{"compound": "ordered Sc0.5Al0.5N", "space_group": "P3m1", "method": "DFT-PBE", "lattice constant a [Å]": 3.340, "lattice constant c [Å]": 5.210, "density [g/cm³]": 3.298, "mean distance to the nearest neighbour [Å]": 1.953, "shortest distance from Sc to its first shell of neighbours [Å]": 2.035, "longest distance from Sc to its first shell of neighbours [Å]": 2.167}
{"compound": "HfTiNb2N4", "space_group": "P2/m", "method": "DFT-PBEsol", "lattice constant a [Å]": 5.335, "lattice constant b [Å]": 3.079, "lattice constant c [Å]": 5.383, "density [g/cm³]": 9.317, "mean distance to the nearest neighbour [Å]": 2.161, "β of the conventional cell [°]": 109.3}